DFT results

r2SCAN+rVV10 gives a lithium dopant on a zinc site (LiZn) in Ag2I4Zn (Pmn2_1, No. 31) (on 1 of 4 sublattice sites) a substitutional energy of -0.25 eV.
SevenNet-0 (machine-learned potential) predicts that Sb substituting for Al in TiCu2Al (Fm-3m) (1 in 8) has a substitutional energy of 0.93 eV.
LAK gives a mercury dopant on a boron site (HgB) (site 1 of 5) in B7Mg (Imma, No. 74) (on 1 of 28 sublattice sites) (remark: doubtful: it includes the strain energy of another functional's geometry) a substitutional energy of 8.83 eV.
r2SCAN meta-GGA gives Si substituting for C (next to 3 Ti and 3 V) in Ti5V3C2N2 (Cm) (1 in 4) a substitutional energy of 3.18 eV.
DFT-LDA predicts that a lead dopant on a silver site (PbAg) in AgBi2FO3 (P2_1/m, No. 11) (on 1 of 4 sublattice sites) (remark: doubtful: it includes the strain energy of another functional's geometry) has a substitutional energy of -0.16 eV.
r2SCAN meta-GGA predicts that a selenium dopant on a sulfur site (SeS) in BS3Te4Y8 (R-3m, No. 166) (on 1 of 6 sublattice sites) has a substitutional energy of 0.52 eV.
DFT-LDA gives a bismuth dopant on an antimony site (BiSb) in rhombohedral Sb2Te3 (on 1 of 14 sublattice sites) (remark: doubtful: it includes the strain energy of another functional's geometry) a substitutional energy of -0.21 eV.
HSE06 hybrid DFT predicts that an arsenic dopant on a silicon site (AsSi) (3-fold site) in Hf3Ni2Si4 (C2/m, No. 12) (on 1 of 12 sublattice sites) has a substitutional energy of 0.73 eV.
HSE06 hybrid DFT gives Sn substituting for Sb in Au2Sb (P63/mmc) (1 in 8) a substitutional energy of -0.32 eV.
DFT-LDA predicts that a sulfur dopant on an iodine site (SI) (site 2 of 2) in ordered NaBr0.2I0.8 (I4/mmm, No. 139) (on 1 of 12 sublattice sites) (remark: doubtful: it includes the strain energy of another functional's geometry) has a substitutional energy of 2.85 eV.
DFT (PBEsol) gives Co substituting for Ni (4-fold site) in Sr2IrNi3Sn4 (P-4m2) (1 in 12) a substitutional energy of 0.42 eV.
r2SCAN+SOC gives a selenium dopant on a tellurium site (SeTe) in a sheet of TeZr (on 1 of 18 sublattice sites) (remark: doubtful: it includes the strain energy of another functional's geometry) a substitutional energy of -0.78 eV.
PET-MAD-S 1.6 (machine-learned potential) predicts that a zirconium dopant on a niobium site (ZrNb) in Al2C2NbTi3 (P3m1, No. 156) (on 1 of 4 sublattice sites) has a substitutional energy of 0.03 eV.
DFT-LDA predicts that a cobalt dopant on a copper site (CoCu) in Ag2CuS4Si (I-4, No. 82) (on 1 of 4 sublattice sites) (remark: doubtful: it includes the strain energy of another functional's geometry) has a substitutional energy of -0.10 eV.
DFT (PBEsol) gives a hafnium dopant on an yttrium site (HfY) (next to 2 Al and 6 Zn) in AlY4Zn3 (Pmmm, No. 47) (on 1 of 16 sublattice sites) a substitutional energy of 0.61 eV.
rMS-RPBEl gives a germanium dopant on a tin site (GeSn) in L12 Pt3Sn (Pm-3m, No. 221) (on 1 of 8 sublattice sites) (remark: doubtful: it includes the strain energy of another functional's geometry) a substitutional energy of 0.65 eV.